Crystal	Space group	Method	Result
TmRuGe	Pnma, no. 62	r2SCAN meta-GGA	magnitude of the Ge quadrupole coupling constant 28.1 MHz; highest NQR transition frequency for Ge 4.68 MHz
Nb3AlB4	Pmmm	r2SCAN meta-GGA	EFG tensor eigenvalue V<sub>zz</sub> for Al -0.22 ×10²¹ V/m²; EFG asymmetry parameter η at the Al site 0.21; magnitude of the Al quadrupole coupling constant 0.778 MHz; highest NQR transition frequency for Al 0.231 MHz
Mg4Ta3NbN8	R-3m	r2SCAN meta-GGA	absorption cross section per particle volume (C<sub>abs</sub>/V) for a small sphere immersed in water, 400 to 700 nm 20 μm²/μm³; absorption cross section per particle volume (C<sub>abs</sub>/V) for a small sphere immersed in water, 700 to 1350 nm 7.3 μm²/μm³
Ca<sub>2</sub>RuNbO<sub>6</sub>	P2<sub>1</sub>/m, no. 11	r2SCAN meta-GGA	D(E<sub>F</sub>) 0.082 per eV per atom